Simulation summary

formula, symmetry, system, theory, remark, result
AuV₂, C2/m, -0.8% uniaxial strain along [001], DFT-PBEsol, -, volume 14.3 Å3/atom
MgCdZn2Te4, P-4m2, -, DFT-PBEsol, without LO-TO splitting, highest-frequency Γ mode without LO–TO splitting 282 cm⁻¹
SrN₂, C2/c, -, PET-MAD-S 1.6 (machine-learned potential), without LO-TO splitting, highest-frequency Γ mode without LO–TO splitting 1562 cm⁻¹
AuPdSrSiGe, C2, -, DFT-HSE06, -, electronic DOS in a window of about ±0.4 eV centered on the Fermi energy 0.353 states/eV per atom; maximum phonon frequency at Γ (simulation cell) 297.1 cm⁻¹; mixing energy relative to SrPdAuSi₂ and SrPdAuGe₂ in the I-4m2 structure -0.478 meV/atom
CdI2-type SiS₂, -, "+3% biaxial strain in the (0001) plane, other dimensions held", BEEF-vdW, -, energy difference ΔE with respect to the unstrained lattice 22.12 meV/atom; average in-plane stress (tensile positive) 5.746 GPa
Al₂CoFe, Fm-3m, at 10 GPa, HSE12, -, computed energy band gap 0.00 eV
GaIn₃Se₄, R3m, +0.8% uniaxial strain along [11-20], r²SCAN+D3(BJ), -, a 3.953 Å; unit-cell parameter c 50.05 Å; crystal density 5.344 g/cm3; avg. NN distance r_NN 2.598 Å; shortest bond length from Ga to its first coordination sphere 2.518 Å; first-shell Ga bond distance (max.) 2.616 Å
GaZnAsO, Pca2₁, -, r²SCAN+rVV10, -, "computed direct gap E_g,dir 0.861 eV"
layered perovskite TiSr₂O₄, -, +3.6% shear strain between [110] and [001], r²SCAN+D3(BJ)-ATM, -, energy difference ΔE with respect to the unstrained lattice 3.994 meV/atom; shear stress component 2.638 GPa
BAl₃P₃As, Pm, -, DFT (LDA), -, K_0 94 GPa
NbZn2, Immm, on the lattice of NbPd2, HSE03, -, lowest zone-centre optic mode frequency (negative when imaginary) 109.7 cm⁻¹
AlFe₃, Fm-3m, +2% biaxial strain in the (001) plane, DFT-PBEsol, without LO-TO splitting, highest-frequency Γ mode without LO–TO splitting 362 cm⁻¹